Calculated properties

According to r2SCAN+rVV10, a (110)-oriented surface of nitrosyl hexafluorophosphate ((NO)(PF₆)) (#1) has a γ_surf of 0.24 J m⁻².